Simulation summary

[PET-MAD corrected by r²SCAN] Nb₅Sb₄ (space group #87): heat of fusion per volume of the cold crystal = 2.46 kJ/cm³
[PET-MAD corrected by r²SCAN] Ba₂Mg₁₇ (space group #166): heat of fusion per volume of the cold crystal = 0.77 kJ/cm³
[PET-MAD corrected by r²SCAN] Th₂Zn₁₇ (space group #166): heat of fusion per volume of the cold crystal = 1.84 kJ/cm³
[PET-MAD corrected by r²SCAN] BaCu₈P₄ (space group #87): heat of fusion per volume of the cold crystal = 1.68 kJ/cm³
[PET-MAD corrected by r²SCAN] TiCu₂P₂ (space group #164): heat of fusion per volume of the cold crystal = 2.00 kJ/cm³